First-principles data

Compound & Functional & Remark & Barrier height from the adsorbed reactant to the transition state [eV] \\
\hline
decomposition of surface-bound MoO(CH$_3$)Cl to surface-bound MoO(CH$_3$) and chlorine adatom on Mo(110) & r²SCAN+rVV10//rev-vdW-DF2 & the same calculation in rev-vdW-DF2 missed its lab check & 0.22 \\
dissociation of adsorbed Ta(NH$_3$)F$_3$ to adsorbed TaF$_3$ and NH$_3$ on N-terminated ε-TaN(10$\bar{1}$1) & r²SCAN+rVV10//rev-vdW-DF2 & the same calculation in rev-vdW-DF2 missed its lab check & 0.39 \\